{"compound": "Cr2AsSb", "space_group": "P-6m2", "method": "BLYP", "near-Fermi-level density of states (DOS, window half-width ≈ 0.2 eV) [states/eV per atom]": 0.619, "mean Fermi velocity ⟨vF⟩ [10⁵ m/s]": 4.092, "near-EF spin polarization [%]": 35.98, "maximum local spin moment [μ_B]": 2.779}
{"compound": "InAl2PAs2", "space_group": "Imm2", "method": "PBE", "atomic volume [Å³ per atom]": 24.4}
{"compound": "ScCl3", "space_group": "R-3", "system": "sheet, 4 layers", "method": "rVV10", "CBM depth below vacuum [eV]": 4.50}
{"compound": "MgAl2", "space_group": "P-3m1", "system": "(11-20) surface, 7.4 Å film", "method": "LDA", "surface formation energy [J m-2]": 0.94}
{"compound": "intermetallic MoPt2(001) surface", "space_group": "Immm", "system": "d_slab = 16.5 Å", "method": "PBE", "calculated band gap Eg [eV]": 0.00}
{"compound": "FeB-type titanium monosilicide", "space_group": "Pnma", "method": "r2SCAN", "formation energy per atom [eV per atom]": -0.80, "experiment": "formation enthalpy -39.2 kcal/mol (298 K)"}
{"compound": "In2Ga2S3Se", "space_group": "Pm", "method": "PBEsol", "unit cell dimension a [Å]": 4.437, "cell parameter along the b axis [Å]": 3.824, "lattice constant c [Å]": 10.29, "density ρ [g/cm³]": 5.176, "average nearest-neighbor distance [Å]": 2.446, "cell angle beta (conventional cell) [°]": 90.42}
{"compound": "Te2Se(100) surface", "space_group": "C2", "system": "d_slab = 10.8 Å", "method": "LDA+SOC", "CBM depth below vacuum [eV]": 4.37}
{"compound": "lead cadmium telluride Pb4CdTe5", "space_group": "I4/m", "method": "PBEsol", "atomic volume [Å³ per atom]": 32.1}
{"compound": "bct elemental silicon", "space_group": "I4/mmm", "method": "r²SCAN+rVV10", "single-crystal elastic constant C44 [GPa]": 54.76}
{"compound": "KO4Br(001) surface", "space_group": "I41/a", "system": "d_slab = 13.0 Å", "method": "PBEsol", "average nearest-neighbor distance [Å]": 1.847, "z_max − z_min of the slab's atomic positions [Å]": 11.72}
{"compound": "InGa2AlAs3N", "space_group": "Cm", "method": "r2SCAN", "density ρ [g/cm³]": 5.227, "average nearest-neighbor distance [Å]": 2.213, "unit cell dimension a [Å]": 14.18, "cell parameter along the b axis [Å]": 3.911, "lattice constant c [Å]": 6.709, "cell angle beta (conventional cell) [°]": 117.3}